DFT-PBEsol run on LiAuCl2 [I-42d], on the lattice of LiAgCl2 (remark: without LO-TO splitting) finished: ω_max(Γ) = 343 cm⁻¹
HSE06+D3 run on TeSe2 [C2], -1% uniaxial strain along [010] (remark: without LO-TO splitting) finished: ω_max(Γ) = 238 cm⁻¹
DFT-PBEsol run on Ir2PdZn3 [Cmmm] (remark: without LO-TO splitting) finished: ω_max(Γ) = 238 cm⁻¹
HISS run on GaIn2N5Y2 [R-3m] (remark: without LO-TO splitting) finished: ω_max(Γ) = 651 cm⁻¹
DFT-PBEsol run on CaMg3 [Pm-3m] (remark: without LO-TO splitting) finished: ω_max(Γ) = 224 cm⁻¹
DFT-HSE06 run on SrCaAu2Ga2 [P-3m1], -1.5% uniaxial strain along [1-100] (remark: without LO-TO splitting) finished: ω_max(Γ) = 208 cm⁻¹
DFT-PBEsol run on Al4As3GaN2 [R3m] (remark: without LO-TO splitting) finished: ω_max(Γ) = 681 cm⁻¹
HISS run on GaRh2Ti [I4/mmm] (remark: without LO-TO splitting) finished: ω_max(Γ) = 267 cm⁻¹